Calculated properties

* Ta2WMoS8 (space group Pmm2): r2SCAN+rVV10 (remark: doubtful: it includes the strain energy of another functional's geometry) formation energy -1.1 eV per atom
* TaNbW2Se8 (space group P-6m2): rev-vdW-DF2 formation energy -0.7 eV per atom
* SiIn (space group Fm-3m): PET-MAD-S 1.6 (machine-learned potential) formation energy 0.5 eV per atom
* CuBeCl4 (space group P-4m2): PBE+D3 (remark: doubtful: it includes the strain energy of another functional's geometry) formation energy -1.0 eV per atom
* Lu2CoZrO6 (space group Fm-3m): PBE formation energy -2.3 eV per atom
* InF3 (space group P321): PET-MAD-S 1.6 (machine-learned potential) formation energy -2.8 eV per atom [experimental value: InF3 (R-3c): formation enthalpy -1189 kJ/mol]
* rock-salt ZrC (space group Fm-3m): r²SCAN formation energy -1.1 eV per atom [experimental value: formation enthalpy -48.5 kcal/mol (298 K)]
* CaSrTi2O6 (space group P4/mmm): LDA formation energy -3.7 eV per atom